{"formula": "orthorhombic Pt3Ga2Bi intermetallic", "sg": "No. 63", "xc": "r2SCAN meta-GGA", "unscreened free-carrier plasma energy ħω_p [eV]": 5.15, "minimum Drude plasma frequency over polarization directions [eV]": 4.65, "energy of the lowest plasmon mode [eV]": 15.98, "plasmonic quality factor −ε_1/ε_2 at 633 nm": 0.52, "percentage of solar radiation absorbed by an opaque slab [%]": 33, "luminous transmittance of a 10 nm thick film [%]": 29}
{"formula": "monoclinic C4H2Cl2N2S", "sg": "No. 14", "xc": "r2SCAN+rVV10", "effective mass of holes at 3° to the ab-plane normal [m_e]": 5.7, "hole effective mass along the b axis [m_e]": 10, "hole effective mass m_h* at 3° from [100] [m_e]": 13}
{"formula": "orthorhombic Ti3ZnN (titanium zinc nitride)", "sg": "No. 63", "xc": "r2SCAN meta-GGA", "Bader partial charge averaged over Ti sites [e]": 1.19, "Bader partial charge averaged over Zn sites [e]": -1.59, "Bader partial charge averaged over N sites [e]": -1.97}
{"formula": "tetragonal Sc4NiAg3 intermetallic", "sg": "No. 123", "xc": "r2SCAN meta-GGA", "Bader partial charge averaged over Sc sites [e]": 1.52, "Bader partial charge averaged over Ni sites [e]": -1.67, "Bader partial charge averaged over Ag sites [e]": -1.47}
{"formula": "tetragonal Ca2Pd3Bi4 intermetallic", "sg": "No. 139", "xc": "r2SCAN+rVV10", "Bader partial charge averaged over Ca sites [e]": 1.43, "Bader partial charge averaged over Pd sites [e]": -0.68, "Bader partial charge averaged over Bi sites [e]": -0.20}
{"formula": "monoclinic Y2Mn2B2C", "sg": "No. 12", "xc": "r2SCAN meta-GGA", "unscreened free-carrier plasma energy ħω_p [eV]": 2.82, "minimum Drude plasma frequency over polarization directions [eV]": 2.10, "energy of the lowest plasmon mode [eV]": 15.93, "percentage of solar radiation absorbed by an opaque slab [%]": 52, "luminous transmittance of a 10 nm thick film [%]": 28, "bandwidth of hyperbolic dispersion [eV]": 0.00}
{"formula": "TlMnICl2", "sg": "P21/m", "xc": "r2SCAN+U+rVV10", "Mn spin moment magnitude (with SOC) [Bohr magnetons]": 4.32}
{"formula": "(H3O)2GeF6·2H2O", "sg": "P21/c", "xc": "r2SCAN+rVV10 shifted to the HSE06 gap", "index of refraction along b at a wavelength of 589 nm": 1.40, "589 nm refractive index for polarization 3° off the c-axis": 1.40, "principal refractive index at 589 nm (axis close to the bc-plane normal)": 1.42}